Computed values

H_i close to the Si(001)–HfSiO4 boundary, interface 1 (upper (001) face of Si, against HfSiO4), 3.7 Å deep in Si, 2 bonded Si neighbours when charged +1, 1 when charged -1 / TASK (remark: one site in one model; its depth differs with its charge; the same calculation in HSE06 missed its lab check) / (+1/-1) charge transition level above the Si VBM: 0.16 eV
H_i close to the Si(111)–SiO2 boundary, z = 5.2 Å into a-SiO2 (z = 0 at interface 1), nearest bonded atoms 1 H at q = +1 and 1 H at q = -1 / r2SCAN (remark: one site in one model; its rebonding leaves an atom further out short of a bond; the defect moves or rebonds away from this site; the same calculation in HSE06 missed its lab check) / (0/-1) charge transition level above the Si VBM: 0.73 eV
an N vacancy near the interface of Si2N2O on Si(001), 0.4 Å into the amorphous Si2N2O from interface 1, at a site bonded to 3 Si / TASK (remark: one site in one model; one charge is only metastable; the same calculation in HSE06 missed its lab check) / (+1/0) charge transition level above the Si VBM: 1.44 eV / (+1/-1) charge transition level above the Si VBM: 1.21 eV
near-interface Si dangling bond (back-bonds to 2 Si, 1 O) with its Si replaced by Sb, HfO2 on Si(001), 0.6 Å deep in Si, interface 2, bottom Si(001)/HfO2 interface / TASK (remark: one site in one model; the same calculation in HSE06 missed its lab check) / (0/-2) charge transition level above the Si VBM: 0.92 eV
interstitial H near the interface of Si3N4 on Si(111), 5.8 Å into the Si from interface 1, bonded to 2 Si at charge +1, bonded to 1 Si at charge -1 / HSE06 (remark: one site in one model; this method missed its lab check) / (+1/-1) charge transition level above the Si VBM: 0.84 eV / E_CBM(Si) − ε(+1/-1): 0.29 eV / thermodynamic charge-state transition energy (+1/-1) measured from the valence band top of amorphous Si3N4: 2.29 eV / E_C − E_t (+1/-1, a-Si3N4): 2.16 eV